Formula & Space group & System & Theory & Ionization energy [eV] \\
\hline
InGaSb2 & Pmn21 & (100) surface, 8.8 Å film & LDA & 4.97 \\